Calculated properties

At the DFT-r2SCAN level, CsCl-type AlSc shows a formation energy of -0.47 eV/atom.
According to r2SCAN+rVV10 with HSE06 band edges, the rhombohedral Al₂O₃(011̄2)/rhombohedral SrCN₂(112̄0) heterojunction, fit 2 has a valence offset (film less substrate) of -1.31 eV and a conduction offset (film less substrate) of 2.48 eV.
At the r2SCAN+rVV10 level, a film of hexagonal Co(101̄0) on cubic SrO(100) (remark: this method failed a lab check: work of separation) shows a work of separation of 1.09 J/m².
At the a learned potential, on a structure that it relaxed and DFT didn't level, Mg2Pd5P2 (P4/mmm) (partner: Cu(001), face: (0 0 1)) shows a work of adhesion to Cu(001) by a learned potential, on a structure that it relaxed and DFT didn't of 2.54 J/m² and a wetting ratio with Cu(001) by a learned potential, on a structure that it relaxed and DFT didn't of 0.67.